Calculated properties

[r²SCAN+rVV10] h-BN (P63/mmc), Pt on B's site (remark: the spin is unsure): local magnetic moment on the Pt atom in charge state -1, within its PAW sphere = 0.82 μB, local magnetic moment on the Pt atom in charge state -2, within its PAW sphere = 0.46 μB